Simulation summary

| Compound | Space group | System | Theory | Remark | Result |
|---|---|---|---|---|---|
| cryolite-type sodium hexafluoroscandate | - | F vacancy, Wyckoff 4e, x = 0.15, y = 0.18, z = 0.45 | r2SCAN with HSE06 band edges | - | unpaired electrons (charge +1) 0.00; unpaired electrons (charge 0) 1; unpaired electrons (charge -1) 0.00 |
| Tl3TiCl7 | Cm | - | r2SCAN+rVV10 | - | volume 28.7 Å³/atom |
| (001) monoclinic VAgOF4 surface | #14 | F-terminated, with F beneath | r²SCAN | - | filled surface states above valence top 0.14 eV; tensile surface stress averaged over directions -0.1 N/m |
| Y2MoO6 | I41/acd | neutral O vacancy, site 32g at 0.17 0.07 0.84, O-rich | r²SCAN | - | defect formation energy 4.32 eV |
| (01-12) rhombohedral Zr4MgC3 surface | #166 | Zr-terminated, with C, Zr and MgC beneath | r²SCAN | - | work function 3.08 eV |
| alpha-alumina | - | N incorporated on the O sublattice neighboring F incorporated on the O sublattice | PBE0 | - | transition level above valence band (+3/+2) 1.05 eV; transition level above valence band (+2/+1) 1.34 eV; transition level above valence band (+1/0) 2.75 eV; transition level above valence band (0/-2) 8.30 eV |
| tetragonal Al2BaTe4 | #125 | - | r2SCAN+rVV10 with HSE06 band edges | only lower bounds | p type limit above valence band 0.06 eV; n type limit below conduction band -0.12 eV |
| triclinic Nb3Bi7O18 | #1 | O interstitial | r2SCAN with HSE06 band edges | further charges may be stable | transition level above valence band (0/-2) 0.90 eV; transition level below conduction band (0/-2) 2.36 eV |